DFT-PBE run on In2CS (space group #156), (11-20) face, 7.6-Å-thick slab finished: specific surface energy = 0.73 J/m^2
DFT-r2SCAN run on CoV2Se4 (space group #12), (010) face, 6.7-Å-thick slab (remark: doubtful: it includes the strain energy of another functional's geometry) finished: specific surface energy = 0.67 J/m^2
DFT-r2SCAN run on CoNiCu (space group #44), (010) face, 9.0-Å-thick slab (remark: doubtful: it includes the strain energy of another functional's geometry) finished: specific surface energy = 2.08 J/m^2
DFT (LDA) run on Ga2PAs (space group R3m), (11-20) surface, 7.8 Å film finished: specific surface energy = 0.86 J/m^2